With DFT-r2SCAN, we obtain for BaRu<sub>2</sub>Ga<sub>3</sub> in Cmcm, No. 63 a density of states at the Fermi energy of 0.54 per eV per atom.

Calculations on NiRh3Ir12 in P4/mmm with DFT-r2SCAN yield a density of states at the Fermi energy of 0.95 per eV per atom.

Calculations on MnFeN<sub>2</sub> in I-42d, No. 122 with DFT-r2SCAN yield a density of states at the Fermi energy of 0.34 per eV per atom.

With DFT-r2SCAN, we obtain for Y<sub>2</sub>Au<sub>3</sub>ZnAl<sub>4</sub> in P-4m2, No. 115 a density of states at the Fermi energy of 0.38 per eV per atom.

With DFT-r2SCAN, we obtain for HfNbAl<sub>6</sub> in P4/mmm, No. 123 a density of states at the Fermi energy of 0.22 per eV per atom.

With DFT-r2SCAN, we obtain for GdMnSi in P4/nmm, No. 129 a density of states at the Fermi energy of 0.37 per eV per atom.

Calculations on Y2Nb3Ge4 in P21/c with DFT-r2SCAN yield a density of states at the Fermi energy of 0.47 per eV per atom.

With DFT-r2SCAN, we obtain for AgCrUS4 in Imma a density of states at the Fermi energy of 0.057 per eV per atom.

With DFT-r2SCAN, we obtain for Ag<sub>4</sub>Au<sub>3</sub>Ge in Immm, No. 71 a density of states at the Fermi energy of 0.30 per eV per atom.

With DFT-r2SCAN, we obtain for Hf<sub>4</sub>MoGe<sub>3</sub> in I4/mcm, No. 140 a density of states at the Fermi energy of 0.34 per eV per atom.

Calculations on BaYZn<sub>2</sub> in P4/mmm, No. 123 with DFT-r2SCAN yield a density of states at the Fermi energy of 0.69 per eV per atom.

With DFT-r2SCAN, we obtain for Sc2C in R-3m a density of states at the Fermi energy of 0.54 per eV per atom.

Calculations on AgAuZnGa in F-43m, No. 216 with DFT-r2SCAN yield a density of states at the Fermi energy of 0.19 per eV per atom.

Calculations on Co<sub>4</sub>PdSe<sub>8</sub> in F-43m, No. 216 with DFT-r2SCAN yield a density of states at the Fermi energy of 0.39 per eV per atom.

With DFT-r2SCAN, we obtain for MoCrIr<sub>2</sub> in Pmm2, No. 25 a density of states at the Fermi energy of 0.57 per eV per atom.

With DFT-r2SCAN, we obtain for Ta<sub>5</sub>Mo<sub>4</sub>Cr in P4/mmm, No. 123 a density of states at the Fermi energy of 0.69 per eV per atom.

Calculations on Ba<sub>3</sub>Sr<sub>3</sub>Ag<sub>2</sub>Zn in Amm2, No. 38 with DFT-r2SCAN yield a density of states at the Fermi energy of 0.83 per eV per atom.

Calculations on Co<sub>3</sub>NiN in Pm-3m, No. 221 with DFT-r2SCAN yield a density of states at the Fermi energy of 0.99 per eV per atom.

With DFT-r2SCAN, we obtain for La<sub>3</sub>RhIn<sub>5</sub> in P-62m, No. 189 a density of states at the Fermi energy of 0.47 per eV per atom.

Calculations on SrLaC<sub>4</sub> in C2/m, No. 12 with DFT-r2SCAN yield a density of states at the Fermi energy of 0.19 per eV per atom.

Calculations on Ni6CuZn3 in P21/m with DFT-r2SCAN yield a density of states at the Fermi energy of 0.63 per eV per atom.

With DFT-r2SCAN, we obtain for CuIr<sub>5</sub>S<sub>8</sub> in F-43m, No. 216 a density of states at the Fermi energy of 0.40 per eV per atom.

With DFT-r2SCAN, we obtain for Sr2Ni2GeN in Immm a density of states at the Fermi energy of 0.49 per eV per atom.

With r²SCAN+rVV10, we obtain for Sr5In4Bi5 in P4nc a density of states at the Fermi energy of 0.63 per eV per atom.